DFT results

| crystal | space group | system | theory | remark | highest zone-center phonon [cm-1] |
|---|---|---|---|---|---|
| Nb6CN2 | P-31m | - | DFT-PBEsol | without LO-TO splitting | 662 |
| monoclinic VP<sub>2</sub> | C2/m, no. 12 | -1.6% strain applied along the [001] axis | DFT-PBEsol | without LO-TO splitting | 470 |